Simulation summary

K6Ni2O5 (C2/m)
functional: PBE+U
volume: 20 Å³/atom

AlLa2O6Y (R-3)
functional: DFT-LDA
static dielectric constant κ: 28

Cl3CsSr (Cmcm), -0.75% equibiaxial strain in (100)
functional: DFT (PBEsol)
lattice constant a: 4.323 angstrom
lattice parameter b: 14.15 angstrom
c lattice constant: 10.69 angstrom
theoretical density: 3.318 g/cm3
mean nearest-neighbour distance: 2.961 angstrom
shortest bond length from Cl to its first coordination sphere: 2.819 angstrom

SiTi (P6_3/mmc)
functional: DFT (PBEsol)
remark: doubtful
DOS near EF (about ±0.2 eV): 0.557 states/eV per atom